InAuSb2 (R3m) / PET-OMat-S (machine-learned potential) / lowest ω$_{opt}$(Γ) (< 0 if imaginary) 26.16 cm⁻¹
trigonal Ga$_2$BAs$_3$ (P3m1, No. 156) / DFT (PBE) / ρ 5.085 g/cm3 / mean distance to the closest neighbouring atom 2.286 angstrom / length of lattice vector a 3.852 angstrom / lattice parameter c 9.530 angstrom / average B-site bond length (4 nearest neighbors) 2.256 angstrom